Simulation summary

crystal & space group & case & method & formation energy with Fermi level in mid gap [eV] \\
\hline
Ba2TiO4 & P21/c & interstitial O, in the growth that favours it most & r2SCAN with HSE06 band edges & 0.70 \\
Hf2ON2 & P1 & S on N's site, site 1a at 0.5 0.26 0.03, in the growth that favours it most & r2SCAN with HSE06 band edges & 1.85 \\